Calculated properties

C8H7NO4S (P-1, #2) by r2SCAN+rVV10 → m_e* at 18° from the (010) plane normal 2.6 m_e, electron m* at 18° relative to the c axis 12 m_e, effective mass m_n* for electrons 13° away from the a axis 14 m_e
C35H24N2O14Rh2 (P-1) by r2SCAN+rVV10 → m_e*[100] 0.85 m_e, effective mass of electrons at an angle of 24° to [1−1−1] 36 m_e
Tl3PmY2S6 (C2/m, #12) by r2SCAN+rVV10 → m_e*[100] 0.83 m_e, electron effective mass along [010] 0.86 m_e, electron effective mass perpendicular to the ab plane 1.9 m_e
KTl4Cl5 (Immm, #71) by r2SCAN+rVV10 → m_e*[100] 0.40 m_e, electron effective mass along [010] 0.42 m_e, electron effective mass along c 1.8 m_e
C2H6ClN5 (P212121) by r2SCAN+rVV10 → m_e*[100] 3.1 m_e, electron effective mass along [010] 9.6 m_e
Ga3AlP4 (I-42m, #121) by r²SCAN → m_e* (∥ ab) 0.44 m_e, electron effective mass along c 0.37 m_e
Na4CrRh3S8 (R-3m, #166) by r²SCAN → m_e* (∥ ab) 0.41 m_e, electron effective mass along c 0.97 m_e
C26H38Ge2N4 (P-1, #2) by r2SCAN+rVV10 → effective mass of electrons at an angle of 4° to [110] 1.0 m_e, electron effective mass along [1−10] 2.5 m_e